| Crystal | Space group | Theory | Result |
|---|---|---|---|
| AsIn₃Se₆ | P1̄, triclinic | r2SCAN+rVV10 | mean net atomic charge of In from Bader analysis 1.19 e; mean net atomic charge of As from Bader analysis 0.61 e; mean net atomic charge of Se from Bader analysis -0.70 e |
| Au₅La₄Pt₂ | P2/m, monoclinic | r²SCAN | mean net atomic charge of La from Bader analysis 1.64 e; mean net atomic charge of Pt from Bader analysis -1.16 e; mean net atomic charge of Au from Bader analysis -0.85 e |
| AgNi₂O₆Te | P1, triclinic | r2SCAN+U | mean net atomic charge of Ag from Bader analysis 1.04 e; mean net atomic charge of Ni from Bader analysis 1.36 e; mean net atomic charge of Te from Bader analysis 3.34 e; mean net atomic charge of O from Bader analysis -1.18 e |
| Cu₂Sr | P6/mmm, hexagonal | r²SCAN | mean net atomic charge of Sr from Bader analysis 1.34 e; mean net atomic charge of Cu from Bader analysis -0.67 e |
| La3Sb3N | C2/m | r2SCAN+rVV10 | mean net atomic charge of La from Bader analysis 1.64 e; mean net atomic charge of Sb from Bader analysis -1.09 e; mean net atomic charge of N from Bader analysis -1.67 e |
| CaMnO₁₂Sr₃Ti₃ | Pma2, orthorhombic | r2SCAN+U | mean net atomic charge of Sr from Bader analysis 1.62 e; mean net atomic charge of Ca from Bader analysis 1.64 e; mean net atomic charge of Mn from Bader analysis 2.02 e; mean net atomic charge of Ti from Bader analysis 2.38 e; mean net atomic charge of O from Bader analysis -1.30 e |
| Fe₉O₃₂P₈ | P1̄, triclinic | r2SCAN+U | mean net atomic charge of Fe from Bader analysis 1.84 e; mean net atomic charge of P from Bader analysis 3.88 e; mean net atomic charge of O from Bader analysis -1.49 e |
| MgPd14Ga | P4/mmm | r²SCAN | mean net atomic charge of Mg from Bader analysis 1.62 e; mean net atomic charge of Pd from Bader analysis -0.17 e; mean net atomic charge of Ga from Bader analysis 0.72 e |
| La₆NRu₂ | P2₁/c, monoclinic | r²SCAN | mean net atomic charge of La from Bader analysis 1.01 e; mean net atomic charge of Ru from Bader analysis -2.05 e; mean net atomic charge of N from Bader analysis -1.77 e |
| zinc phosphorus triselenide | C2/m, monoclinic | r2SCAN+rVV10 | mean net atomic charge of Zn from Bader analysis 0.88 e; mean net atomic charge of P from Bader analysis 0.41 e; mean net atomic charge of Se from Bader analysis -0.43 e |
| La12Co6Ag | Im-3 | r²SCAN | mean net atomic charge of La from Bader analysis 0.83 e; mean net atomic charge of Co from Bader analysis -1.32 e; mean net atomic charge of Ag from Bader analysis -1.50 e |
| La₂O₆VZn | P2₁/c, monoclinic | r2SCAN+U | mean net atomic charge of La from Bader analysis 2.16 e; mean net atomic charge of Zn from Bader analysis 1.37 e; mean net atomic charge of V from Bader analysis 2.19 e; mean net atomic charge of O from Bader analysis -1.31 e |
| Au₄Ba | I4/mmm, tetragonal | r²SCAN | mean net atomic charge of Ba from Bader analysis 1.44 e; mean net atomic charge of Au from Bader analysis -0.36 e |
| FeGeP₆ | C2/m, monoclinic | r²SCAN | mean net atomic charge of Fe from Bader analysis 0.35 e; mean net atomic charge of Ge from Bader analysis 0.82 e; mean net atomic charge of P from Bader analysis -0.20 e |
| CaSiF₆·2H₂O | P2₁/c, monoclinic | r²SCAN | mean net atomic charge of Ca from Bader analysis 1.72 e; mean net atomic charge of H from Bader analysis 0.63 e; mean net atomic charge of Si from Bader analysis 3.42 e; mean net atomic charge of O from Bader analysis -1.24 e; mean net atomic charge of F from Bader analysis -0.87 e |
| MoRuZn | I4mm | r²SCAN | mean net atomic charge of Mo from Bader analysis 0.51 e; mean net atomic charge of Ru from Bader analysis -0.57 e; mean net atomic charge of Zn from Bader analysis 0.06 e |